Crystal  Symmetry  System  Functional  Remark  Conduction-band effective mass [mₑ]  measured
VTa3N4O4  Cm  -  DFT-PBEsol  doubtful  1.81  -
K2PdCl4 (potassium chloropalladite)  P4/mmm  -  DFT-PBEsol  -  0.99  -
Zn2MgSe3  Imm2  -  GLLB-SC  -  0.16  -
AlB3N4  Imm2  at 0.5 GPa  DFT (LDA)  doubtful  0.65  -
AlGa2N3  P3m1  +3% biaxial strain in the (0001) plane  DFT-PBEsol  -  0.18  -
2H-carborundum  -  -1.2% biaxial strain in the (10-10) plane  GFN1-xTB (tight binding)  -  0.54  unstrained SiC (phase not stated): electron mass 0.6 m_e
MoWS2Te2  Cm  +1.5% biaxial strain in the (100) plane, other dimensions held  DFT (LDA)  -  0.54  -
rock-salt CaS  Fm-3m  -  DFT-PBE  -  0.43  -
LaScSi2O7  C2  +2.4% biaxial strain in the (010) plane  DFT-PBEsol  -  2.27  -
cubic perovskite potassium zinc trifluoride  -  +1% uniaxial strain along [001]  PBE+D3  -  0.77  -
AlSi2NbO8  I-4m2  -  DFT-PBEsol  -  1.41  -
Ga5AlN6  Cm  +3% biaxial strain in the (100) plane  DFT-PBE  -  0.16  -
YSc2Al3N6  C2/m  -1% biaxial strain in the (001) plane  DFT-r2SCAN  -  0.38  -
GaSc3O6  R3  at 10 GPa  r2SCAN+D3(BJ)-ATM  doubtful  1.01  -
Cd2Mg3O5  Immm  +3% biaxial strain in the (001) plane  DFT (LDA)  -  0.23  -
Zr2Pb4Sb2O13  Imm2  -3.6% uniaxial strain along [100], other dimensions held  rSCAN  -  0.35  -
GeSi4C5  I-4  -  PBE+D3(BJ)  doubtful  0.30  -
InScY6N8  C2/m  +4.5% uniaxial strain along [100]  DFT-r2SCAN  -  0.29  -
ScInGa2O6  R3  -  DFT-r2SCAN  -  0.31  -
Ti2La3N3O4  I-4m2  -1% uniaxial strain along [001]  DFT-PBE  -  0.42  -
Zn2NaKF6  Fm-3m  -3% uniaxial strain along [001]  LAK  -  0.47  -
GeAsO3  Fm-3m  -  SCAN  doubtful  0.24  -
TiO2  Fm-3m  on the lattice of ZrO2  DFT-PBE  -  0.97  unstrained TiO2 (anatase, I41/amd): electron mass 1 m_e (smallest effective mass, slightly oxygen-deficient)
HfSc2GeO7  Cmc21  -  mBJ  -  3.81  -
GeBi3SbS7  P3m1  -3% biaxial strain in the (0001) plane  DFT (LDA)  doubtful: the gap is so narrow that the bands may be inverted  0.16  -
GeSiN2  P3m1  -  DFT (LDA)  -  0.50  -
InSc7N8  C2/m  -  DFT-r2SCAN  -  0.35  -
alpha-CsSO2F  Pnma  -  WC  doubtful: the k-points may have missed a band edge, or a crossing of bands  4.81  -
BiAsSe2Te  -  2D sheet, -1% biaxial strain in its plane  DFT-PBE  -  0.09  -
ZnSn2MgO4  P4mm  on the lattice of CdSn2ZnO4  DFT (LDA)  doubtful  0.36  -
YSi2TaO8  I-4m2  -  DFT-PBEsol  -  1.87  -
zinc-blende CdTe  F-43m  at 1 GPa  DFT (LDA)  -  0.06  CdTe (cubic, F-43m) at ambient pressure: electron mass 0.096 m_e